Computed values

- Nb4Hf4CN7 (Amm2), at 5 GPa: PBEsol (remark: doubtful) average DOS within approximately ±0.4 eV of the Fermi level 0.373 states/eV per atom
- LiGaAsCl (I212121): HSE06@PBE computed band gap 1.9 eV
- Ba2TiOF6 (Cc), -3% strain applied along the [010] axis: PBEsol computed minimum direct energy gap 4.000 eV
- LiCrAsI (P3m1): MACE-MPA-0 (machine-learned potential) atomic volume 22 Å³ per atom